Simulation summary

crystal  symmetry  method  remark  result
HgZn3STe3  R3m, no. 160  PBEsol  -  Hill-averaged shear modulus G_H 20.06 GPa; modulus of elasticity (Hill average) 53.16 GPa; single-crystal elastic constant C11 77.69 GPa; single-crystal elastic constant C12 35.39 GPa; single-crystal elastic constant C13 33.30 GPa; single-crystal elastic constant C33 97.55 GPa
K2LaBiSe4  P2/m, no. 10  PBEsol  -  Hill-averaged shear modulus G_H 20.06 GPa; modulus of elasticity (Hill average) 50.49 GPa; frequency of the highest optical mode at Γ in the computed cell 167.1 cm-1; Hill-averaged Poisson ratio 0.259; polycrystalline longitudinal sound velocity 3.496 km s⁻¹; S-wave velocity of the polycrystalline material 1.995 km s⁻¹
W3MoN4  Pm, no. 6  PET-MAD-S 1.6 (machine-learned potential)  -  Hill-averaged shear modulus G_H 72.27 GPa; modulus of elasticity (Hill average) 198.2 GPa; Hill-averaged Poisson ratio 0.371; polycrystalline longitudinal sound velocity 5.349 km s⁻¹; S-wave velocity of the polycrystalline material 2.422 km s⁻¹; Debye temperature from elastic wave velocities 356.6 K
InGa5Sb3As3  P3m1  PET-MAD-S 1.6 (machine-learned potential)  -  Hill-averaged shear modulus G_H 32.07 GPa; modulus of elasticity (Hill average) 80.47 GPa; single-crystal elastic constant C11 100.1 GPa; single-crystal elastic constant C12 36.36 GPa; single-crystal elastic constant C13 24.34 GPa; single-crystal elastic constant C33 122.0 GPa
Hf3FeCo2Pt6  C2/m, no. 12  MACE-MPA-0 (machine-learned potential)  -  Hill-averaged shear modulus G_H 115.2 GPa; modulus of elasticity (Hill average) 298.0 GPa; frequency of the highest optical mode at Γ in the computed cell 206.0 cm-1; E_mix (ref. HfCoPt2 and HfFePt2, both P4/mmm) 2.548 meV per atom; Hill-averaged Poisson ratio 0.293; polycrystalline longitudinal sound velocity 4.810 km s⁻¹
Ga4Se5S  Cm  PET-MAD-S 1.6 (machine-learned potential)  -  Hill-averaged shear modulus G_H 15.11 GPa; modulus of elasticity (Hill average) 37.16 GPa; frequency of the highest optical mode at Γ in the computed cell 339.1 cm-1; E_mix (ref. Ga2S3 and Ga2Se3, both Cm) 6.342 meV per atom; Hill-averaged Poisson ratio 0.229; polycrystalline longitudinal sound velocity 3.161 km s⁻¹
Sr2LaTaO6  R-3, no. 148  MACE-MPA-0 (machine-learned potential)  -  Hill-averaged shear modulus G_H 51.85 GPa; modulus of elasticity (Hill average) 135.7 GPa; single-crystal elastic constant C11 211.4 GPa; single-crystal elastic constant C12 99.02 GPa; single-crystal elastic constant C13 67.05 GPa; single-crystal elastic constant C33 185.4 GPa
RbMoSeO6  P312, no. 149  MACE-MPA-0 (machine-learned potential)  -  Hill-averaged shear modulus G_H 15.92 GPa; modulus of elasticity (Hill average) 42.13 GPa; single-crystal elastic constant C11 102.2 GPa; single-crystal elastic constant C12 53.13 GPa; single-crystal elastic constant C13 10.61 GPa; single-crystal elastic constant C33 48.58 GPa
IrGa2  Immm, no. 71  MACE-MPA-0 (machine-learned potential)  -  Hill-averaged shear modulus G_H 22.20 GPa; modulus of elasticity (Hill average) 62.65 GPa; frequency of the highest optical mode at Γ in the computed cell 190.9 cm-1; Hill-averaged Poisson ratio 0.411; polycrystalline longitudinal sound velocity 3.733 km s⁻¹; S-wave velocity of the polycrystalline material 1.452 km s⁻¹
Ti3TaMoAl  I4/mmm  EAM (force field)  doubtful: it relaxed to a cell whose proportions differ from the given one's by over 8%  Hill-averaged shear modulus G_H 46.30 GPa; modulus of elasticity (Hill average) 123.5 GPa; single-crystal elastic constant C11 207.6 GPa; single-crystal elastic constant C12 64.98 GPa; single-crystal elastic constant C13 110.1 GPa; single-crystal elastic constant C33 137.4 GPa
Ag2ZrCl6  R-3, no. 148  rVV10  -  Hill-averaged shear modulus G_H 6.45 GPa; modulus of elasticity (Hill average) 17.74 GPa; single-crystal elastic constant C11 33.19 GPa; single-crystal elastic constant C12 22.54 GPa; single-crystal elastic constant C13 16.97 GPa
Al5P2As3  Imm2, no. 44  PET-OMat-S+D3(BJ) (machine-learned potential)  -  Hill-averaged shear modulus G_H 41.94 GPa; modulus of elasticity (Hill average) 107.0 GPa; Hill-averaged Poisson ratio 0.275; empirically predicted hardness H_V 6.334 GPa; polycrystalline longitudinal sound velocity 6.477 km s⁻¹; S-wave velocity of the polycrystalline material 3.606 km s⁻¹